First-principles data

We ran r2SCAN on SrCaAs2 in P-62m and found that its electronic dielectric constant is 7.70.
We ran r2SCAN on CsLi2BAs2 in I4/mmm and found that its electronic dielectric constant is 5.93.
We ran r2SCAN on Ba2HfTe2Se2 in Pbam and found that its electronic dielectric constant is 7.09.
When Li2BaSrN2 in P-3m1 is calculated with r2SCAN, the electronic dielectric constant is 6.92.